First-principles data

* decomposition of surface-bound CH<sub>2</sub>CH(CH<sub>2</sub>)O to surface-bound CH<sub>2</sub>CHCH<sub>2</sub> and oxygen adatom on Ir(111): harmonic transition-state theory on RPBE//rev-vdW-DF2 log10(k<sub>f</sub>/s⁻¹) at 200 °C 0.7, log10(k<sub>f</sub>/s⁻¹) at 300 °C 3.0, log10(k<sub>f</sub>/s⁻¹) at 400 °C 4.5, log10 of the reverse reaction rate per site in s⁻¹ at unit coverages and 300 °C -1.2
* CoI<sub>2</sub>* → CoI* + I* on Co/Si-terminated CoSi(100): harmonic transition-state theory on rev-vdW-DF2 (remark: this method missed its lab check on barriers) log10(k<sub>f</sub>/s⁻¹) at 200 °C 5.0, log10(k<sub>f</sub>/s⁻¹) at 300 °C 6.3, log10(k<sub>f</sub>/s⁻¹) at 400 °C 7.2, log10 of the reverse reaction rate per site in s⁻¹ at unit coverages and 300 °C 11.2
* *SiBr<sub>3</sub>Cl → *SiBr<sub>3</sub> + *Cl on t-MoSi<sub>2</sub>(112) (tetragonal phase, Si-terminated): harmonic transition-state theory on rev-vdW-DF2 (remark: this method missed its lab check on barriers) log10(k<sub>f</sub>/s⁻¹) at 200 °C 7.3, log10(k<sub>f</sub>/s⁻¹) at 300 °C 8.4, log10(k<sub>f</sub>/s⁻¹) at 400 °C 9.2, log10 of the reverse reaction rate per site in s⁻¹ at unit coverages and 300 °C -5.2, log10 of the reactive uptake coefficient per gas-surface collision at T = 300 °C -4.3
* reaction Mo((CH3)3CN)2(N(CH3)2)2* → Mo(CH3C(CH2)(CH3)N)((CH3)3CN)(N(CH3)2)2* + H* on Mo(110) precovered with 1.7 N(CH3)2 per nm², cell cross-section 1.75 nm^2: harmonic transition-state theory on r2SCAN+rVV10//rev-vdW-DF2 (remark: the same calculation in rev-vdW-DF2 missed its lab check on clean surfaces' barriers; may be too fast, as any rise to the separated fragments isn't counted) log10(k<sub>f</sub>/s⁻¹) at 200 °C 8.5, log10(k<sub>f</sub>/s⁻¹) at 300 °C 9.2, log10(k<sub>f</sub>/s⁻¹) at 400 °C 9.8, base-10 logarithm of the reaction probability per incident gas molecule at 300 °C, if not blocked by the layer 0.0
* splitting of chemisorbed H<sub>2</sub>O into adsorbed OH and a hydrogen adatom on Si-terminated NbSi<sub>2</sub>(10-12): harmonic transition-state theory on r2SCAN+rVV10//rev-vdW-DF2 (remark: the same calculation in rev-vdW-DF2 missed its lab check on barriers; a lower path, on which other bonds change too, may exist) log10(k<sub>f</sub>/s⁻¹) at 200 °C 6.9, log10(k<sub>f</sub>/s⁻¹) at 300 °C 7.7, log10(k<sub>f</sub>/s⁻¹) at 400 °C 8.3, log10 of the reverse reaction rate per site in s⁻¹ at unit coverages and 300 °C -3.6, log10 of the reactive uptake coefficient per gas-surface collision at T = 300 °C -2.8
* the reaction CH3CCHCCH2* → CH3CCH* + CH2C* on Al/Rh-terminated RhAl(110): harmonic transition-state theory on optB88-vdW//rev-vdW-DF2 (remark: the same calculation in rev-vdW-DF2 missed its lab check on barriers; the barrier may be too low, as DFT didn't follow the whole path) log10(k<sub>f</sub>/s⁻¹) at 200 °C 0.4, log10(k<sub>f</sub>/s⁻¹) at 300 °C 2.8, log10(k<sub>f</sub>/s⁻¹) at 400 °C 4.4, log10 of the reverse reaction rate per site in s⁻¹ at unit coverages and 300 °C 3.9
* splitting of chemisorbed SiClF<sub>2</sub> into adsorbed SiF<sub>2</sub> and a chlorine adatom on Si-terminated Mo<sub>3</sub>Si(110): harmonic transition-state theory on r2SCAN+rVV10//rev-vdW-DF2 (remark: the same calculation in rev-vdW-DF2 missed its lab check on barriers) log10(k<sub>f</sub>/s⁻¹) at 200 °C 8.0, log10(k<sub>f</sub>/s⁻¹) at 300 °C 8.9, log10(k<sub>f</sub>/s⁻¹) at 400 °C 9.6, log10 of the reverse reaction rate per site in s⁻¹ at unit coverages and 300 °C 11.6
* F–H bond cleavage in adsorbed HF, leaving F* and H*, on Al<sub>3</sub>Ta(110) with Al termination: harmonic transition-state theory on RPBE//rev-vdW-DF2 log10(k<sub>f</sub>/s⁻¹) at 200 °C 10.0, log10(k<sub>f</sub>/s⁻¹) at 300 °C 10.2, log10(k<sub>f</sub>/s⁻¹) at 400 °C 10.4, log10 of the reverse reaction rate per site in s⁻¹ at unit coverages and 300 °C 1.4, log10 of the reactive uptake coefficient per gas-surface collision at T = 300 °C -2.2
* dissociation of adsorbed N<sub>2</sub>H<sub>4</sub> into adsorbed NH<sub>2</sub>NH and H on NH-precovered Ru(0001) (5.9 NH per nm²), cell cross-section 1.02 nm^2: harmonic transition-state theory on rev-vdW-DF2 (remark: this method missed its lab check on clean surfaces' barriers) log10(k<sub>f</sub>/s⁻¹) at 200 °C 7.6, log10(k<sub>f</sub>/s⁻¹) at 300 °C 8.5, log10(k<sub>f</sub>/s⁻¹) at 400 °C 9.2, log10 of the reverse reaction rate per site in s⁻¹ at unit coverages and 300 °C 2.7
* splitting of surface-bound SiClF<sub>3</sub> into surface-bound SiClF<sub>2</sub> and one fluorine adatom on the silicon/titanium-terminated (131) face of C54 TiSi<sub>2</sub> (a-axis shortest, c-axis longest): harmonic transition-state theory on rev-vdW-DF2 (remark: this method missed its lab check on barriers; DFT didn't follow the whole path) log10(k<sub>f</sub>/s⁻¹) at 200 °C 9.8, log10(k<sub>f</sub>/s⁻¹) at 300 °C 10.3, log10(k<sub>f</sub>/s⁻¹) at 400 °C 10.6, log10 of the reverse reaction rate per site in s⁻¹ at unit coverages and 300 °C -5.8, log10 of the reactive uptake coefficient per gas-surface collision at T = 300 °C -1.0
* Ti(NH)F<sub>4</sub>* → Ti(HF)NF<sub>3</sub>* on N/Ti-terminated TiN(100): harmonic transition-state theory on optB88-vdW//rev-vdW-DF2 (remark: the same calculation in rev-vdW-DF2 missed its lab check on barriers) log10(k<sub>f</sub>/s⁻¹) at 200 °C -7.0, log10(k<sub>f</sub>/s⁻¹) at 300 °C -3.4, log10(k<sub>f</sub>/s⁻¹) at 400 °C -1.0, 300 °C reverse rate constant, log10(k/s⁻¹) 11.3
* reaction Rh(acac)(cod)* → Rh(cyclo[CH2CH2CHCHCH2CHCHCH])(acac)* + H* on Rh(111), acac: acetylacetonate, cod: 1,5-cyclooctadiene: harmonic transition-state theory on r2SCAN+rVV10//rev-vdW-DF2 (remark: the same calculation in rev-vdW-DF2 missed its lab check on barriers; the slab's lower magnetic state isn't used) log10(k<sub>f</sub>/s⁻¹) at 200 °C 6.8, log10(k<sub>f</sub>/s⁻¹) at 300 °C 7.8, log10(k<sub>f</sub>/s⁻¹) at 400 °C 8.5, log10 of the reverse reaction rate per site in s⁻¹ at unit coverages and 300 °C 2.6, log10 of the reactive uptake coefficient per gas-surface collision at T = 300 °C 0.0
* the reaction CH3CH2CH3* → CH3CHCH3* + H* on Si-terminated tetragonal WSi2(112): harmonic transition-state theory on RPBE//rev-vdW-DF2 (remark: the reactant is unbound in this method, so this means little) log10(k<sub>f</sub>/s⁻¹) at 200 °C -4.2, log10(k<sub>f</sub>/s⁻¹) at 300 °C -1.5, log10(k<sub>f</sub>/s⁻¹) at 400 °C 0.5
* C<sub>2</sub>H<sub>2</sub>* → CHC* + H* on Ni/Si-terminated NiSi(111): harmonic transition-state theory on optB88-vdW//rev-vdW-DF2 (remark: the same calculation in rev-vdW-DF2 missed its lab check on barriers) log10(k<sub>f</sub>/s⁻¹) at 200 °C -5.2, log10(k<sub>f</sub>/s⁻¹) at 300 °C -1.9, log10(k<sub>f</sub>/s⁻¹) at 400 °C 0.4, log10 of the reverse reaction rate per site in s⁻¹ at unit coverages and 300 °C 3.2, log10 of the reactive uptake coefficient per gas-surface collision at T = 300 °C 0.0
* the reaction CCHCHCHCHC* → CHCHCHC* + CHC* on Ru/Si-terminated CsCl-type RuSi(110): harmonic transition-state theory on r2SCAN+rVV10//rev-vdW-DF2 (remark: the same calculation in rev-vdW-DF2 missed its lab check on barriers) log10(k<sub>f</sub>/s⁻¹) at 200 °C -1.6, log10(k<sub>f</sub>/s⁻¹) at 300 °C 1.0, log10(k<sub>f</sub>/s⁻¹) at 400 °C 2.8, log10 of the reverse reaction rate per site in s⁻¹ at unit coverages and 300 °C 6.1
* decomposition of surface-bound CH<sub>2</sub> to surface-bound CH and hydrogen adatom on W(110): harmonic transition-state theory on rev-vdW-DF2 (remark: this method missed its lab check on barriers) log10(k<sub>f</sub>/s⁻¹) at 200 °C 11.9, log10(k<sub>f</sub>/s⁻¹) at 300 °C 12.1, log10(k<sub>f</sub>/s⁻¹) at 400 °C 12.2, log10 of the reverse reaction rate per site in s⁻¹ at unit coverages and 300 °C 3.9